Q: What does optB86b-vdW give for a 4 ML WS2 film with an AbA-CaC-AbA-BcB stacking pattern (anion positions in capital letters, lowest atomic plane first) (remark: not checked against measurements)?
A: The avg. ESP at layer 2 atoms minus avg. ESP at layer 1 atoms (bottom-up numbering) is 63.9 mV, the avg. ESP at layer 3 atoms minus avg. ESP at layer 2 atoms (bottom-up numbering) is -57.4 mV and the avg. ESP at layer 4 atoms minus avg. ESP at layer 3 atoms (bottom-up numbering) is -64.4 mV.